DFT results

β-HGaO2 (space group Pmn21), Mg substituting for Ga, 1 in 8 / DFT (LDA) / net spin moment of the cell 1 μB / largest spin moment on one atom 0.205 μB
SnC$_{3}$Si$_{8}$ (space group Cm) / PET-OMat-S (machine-learned potential) / volume 17.4 Å³ per atom
ZrLiSiAs(1 0 0) surface (space group P4/nmm), 7.3 Å film / DFT (PBEsol) / surface energy 1.83 J/m²
ordered Mg$_{0.5}$Cd$_{0.5}$Se(1 1 0) surface (space group I$\bar{4}$2d), 10.6 Å film / RPBE (remark: doubtful: it includes the strain energy of another functional's geometry) / surface energy 0.27 J/m²
Hf$_{2}$TiS$_{3}$Se$_{3}$ (space group Cm) / rev-vdW-DF2 / volume 22.4 Å³ per atom
auric oxide(0 1 0) surface (space group Fdd2), 6.4 Å film / DFT (r2SCAN) / electron affinity 6.36 eV
scandium indium nitride (Sc$_{2}$InN$_{3}$) (space group C2/m) / B3LYP / calculated band gap 2.34 eV
W2MoS3Se3 (space group Cm), sheet, 2 layers / rev-vdW-DF2 / electron effective mass 0.80 electron masses
NiSi2 (space group Fm-3m), (110) surface, 7.7 Å film / DFT (PBE) / work function 4.60 eV; vs observed: NiSi2 (Fm-3m): work function 5.03 eV
SrCaPBr (space group P4/mmm) / DFT (PBEsol) / lattice constant a 4.325 Å / lattice constant c 5.843 Å / density 3.625 g/cm³ / mean distance to the nearest neighbour 2.921 Å / shortest distance between two atoms 2.921 Å
HfTiN (space group Cmmm), neutral N vacancy (next to 4 Hf and 2 Ti), 24-atom cell, from the pure elements / WC (remark: doubtful: it includes the strain energy of another functional's geometry) / formation energy 4.54 eV
ordered LiGa$_{0.5}$Al$_{0.5}$O$_{2}$ (space group C2/m), zinc on the gallium site (Zn$_{Ga}$), 1 in 4 / DFT (PBEsol) / net spin moment of the cell 1 μB / largest spin moment on one atom 0.145 μB